First-principles data

Calculations on the wurtzite-derived orthorhombic SnZnN2(010) surface (space group Pna21) with r2SCAN meta-GGA (remark: on (010), N next to Sn, H to N) yield an adsorption energy ΔE_ads of NH3 dissociated into neighboring fragments, calculated with r2SCAN of -2.28 eV.

With r2SCAN meta-GGA, we obtain for the (010) surface of TiWMnCo3Ge3 (space group Pmn21) (remark: on (010), next to Co and Mn) an adsorption energy ΔE_ads of NH3 dissociated into neighboring fragments, calculated with r2SCAN of -1.33 eV.

Calculations on the AgCa2Si3(111) surface (space group Fmmm) with r2SCAN meta-GGA (remark: on (111), N next to Ag and Ca, H to Si) yield an adsorption energy ΔE_ads of NH3 dissociated into neighboring fragments, calculated with r2SCAN of -0.61 eV.

Calculations on the CaBa2As4(010) surface (space group Fdd2) with r2SCAN meta-GGA (remark: on (010), N next to Ba and Ca, H to As) yield an adsorption energy ΔE_ads of NH3 dissociated into neighboring fragments, calculated with r2SCAN of -0.47 eV.

With r2SCAN meta-GGA, we obtain for the Sc6NiS5(10-1) surface (space group C2/m) (remark: on (10−1), next to Ni and Sc) an adsorption energy ΔE_ads of NH3 dissociated into neighboring fragments, calculated with r2SCAN of -2.09 eV.

With r2SCAN meta-GGA, we obtain for the Sc5CoSe5(010) surface (space group C2/m) (remark: on (010), next to Co and Sc) an adsorption energy ΔE_ads of NH3 dissociated into neighboring fragments, calculated with r2SCAN of -2.54 eV.

Calculations on the Nb5C4H(001) surface (space group I4/m) with r2SCAN meta-GGA (remark: on (001), N next to Nb, H to C) yield an adsorption energy ΔE_ads of NH3 dissociated into neighboring fragments, calculated with r2SCAN of 0.03 eV.

Calculations on the Bi2HfMg(10-11) surface (space group P-3m1) with r2SCAN meta-GGA (remark: on (10−11), N next to Hf and Mg, H to Hf) yield an adsorption energy ΔE_ads of NH3 dissociated into neighboring fragments, calculated with r2SCAN of -1.03 eV.

With r2SCAN meta-GGA, we obtain for the (10-12) surface of Ce2HfN3 (space group P-3m1) (remark: on (10−12), N next to Ce and Hf, H to N) an adsorption energy ΔE_ads of NH3 dissociated into neighboring fragments, calculated with r2SCAN of -0.95 eV.

Calculations on the Ba4As2Br(10-110) surface (space group R-3m) with r2SCAN meta-GGA (remark: on (1 0 −1 10), N next to Ba, H to As) yield an adsorption energy ΔE_ads of NH3 dissociated into neighboring fragments, calculated with r2SCAN of -0.22 eV.

Calculations on the Mg2Y2Si2Te(0001) surface (space group P63/mmc) with r2SCAN meta-GGA (remark: on (0001), N next to Mg, H to Si) yield an adsorption energy ΔE_ads of NH3 dissociated into neighboring fragments, calculated with r2SCAN of 0.21 eV.

Calculations on the Mn4W2Si5(100) surface (space group Ibam) with r2SCAN meta-GGA (remark: on (100), N next to Mn, H to W) yield an adsorption energy ΔE_ads of NH3 dissociated into neighboring fragments, calculated with r2SCAN of -0.11 eV.

Calculations on the (10-12) surface of Sc2HfN3 (space group P-3m1) with r2SCAN meta-GGA (remark: on (10−12), N next to Hf, H to N) yield an adsorption energy ΔE_ads of NH3 dissociated into neighboring fragments, calculated with r2SCAN of -0.29 eV.

Calculations on the Hf4CaCN4(0001) surface (space group R-3m) with r2SCAN meta-GGA (remark: on (0001), N next to Ca, H to N) yield an adsorption energy ΔE_ads of NH3 dissociated into neighboring fragments, calculated with r2SCAN of -0.50 eV.

Calculations on the (100) surface of SmTiO3 (space group Pnma) with r2SCAN meta-GGA (remark: on (100), N next to Sm and Ti, H to O) yield an adsorption energy ΔE_ads of NH3 dissociated into neighboring fragments, calculated with r2SCAN of -1.21 eV.

Calculations on the Zr3LaC2N2(01-18) surface (space group R-3m) with r2SCAN meta-GGA (remark: on (01−18), nearest to La and N) yield an adsorption energy ΔE_ads of NH3 dissociated into neighboring fragments, calculated with r2SCAN of -1.45 eV.

Calculations on the Hf3UC4(201) surface (space group Cmmm) with r2SCAN meta-GGA (remark: on (201), N next to U, H to C) yield an adsorption energy ΔE_ads of NH3 dissociated into neighboring fragments, calculated with r2SCAN of -0.79 eV.

With r2SCAN meta-GGA, we obtain for the Sn3Ba5O(112) surface (space group I4/mcm) (remark: on (112), N next to Ba, H to O) an adsorption energy ΔE_ads of NH3 dissociated into neighboring fragments, calculated with r2SCAN of -0.42 eV.

With r2SCAN meta-GGA, we obtain for the (100) surface of CaAgGe (space group Pnma) (remark: on (100), N next to Ca, H to Ge) an adsorption energy ΔE_ads of NH3 dissociated into neighboring fragments, calculated with r2SCAN of -1.28 eV.

Calculations on the AlCu14Sc(122) surface (space group Pmm2) with r2SCAN meta-GGA (remark: on the second side of (122), next to Cu and Sc) yield an adsorption energy ΔE_ads of NH3 dissociated into neighboring fragments, calculated with r2SCAN of -1.48 eV.

With r2SCAN meta-GGA, we obtain for the EuLiAs(102) surface (space group Pnma) (remark: on (102), N next to Eu and Li, H to As) an adsorption energy ΔE_ads of NH3 dissociated into neighboring fragments, calculated with r2SCAN of -0.31 eV.

Calculations on the Ni4Fe2MnTiSb4(110) surface (space group P-42m) with r2SCAN meta-GGA (remark: on the Ni side of (110), next to Ni and Ti) yield an adsorption energy ΔE_ads of NH3 dissociated into neighboring fragments, calculated with r2SCAN of -2.14 eV.

Calculations on the ThCN(20-1) surface (space group C2/m) with r2SCAN meta-GGA (remark: on (20−1), N next to Th, H to N) yield an adsorption energy ΔE_ads of NH3 dissociated into neighboring fragments, calculated with r2SCAN of -1.00 eV.

With r2SCAN meta-GGA, we obtain for the TiHfC2(10-14) surface (space group R-3m) (remark: on (10−14), N next to Hf, H to C) an adsorption energy ΔE_ads of NH3 dissociated into neighboring fragments, calculated with r2SCAN of -0.58 eV.